DFT results

1. cubic AgFe4MnSe8 [F-43m]: HSE (remark: not the ground state) DOS within ~0.4 eV of E_F 0.301 states/eV per atom, spin polarization around the Fermi energy 98.74 %, maximum spin magnetic moment on a single atom 4.384 μB
2. orthorhombic ordered SnS0.75Te0.25 [Cmmm]: PET-OMat-S (machine-learned potential) atomic volume 27 Å³ per atom
3. orthorhombic Pb3SnSeTe2S [Pmm2], +1.6% (001) biaxial strain, out-of-plane dimension fixed: HSE calculated minimum direct energy gap 0.570 eV, strain energy per atom 4.876 meV per atom, avg. in-plane stress (+ = tension) 1.553 GPa
4. triclinic Cu2C3S3 [P-1]: PET-OMAD-S (machine-learned potential) (remark: without LO-TO splitting) highest Γ-point phonon frequency 1481 cm-1